- Mg7In (P-6m2, #187): PET-OMAD-S (machine-learned potential) bulk modulus 37 GPa
- BaNi2Si (P63/mmc, #194), (10-10) slab, slab thickness = 13.9 Å: HSE12 (remark: doubtful: it includes the strain energy of another functional's geometry) surface energy 1.15 J/m²
- ordered SrMg0.8Zn0.2 (P4/mmm, #123): DFT-PBEsol (remark: without LO-TO splitting) highest zone-center phonon 174 cm⁻¹
- Pt2Ni3 (I4/mmm, #139), (110) slab, slab thickness = 3.8 Å: HSEsol (remark: doubtful: it includes the strain energy of another functional's geometry) surface energy 2.15 J/m²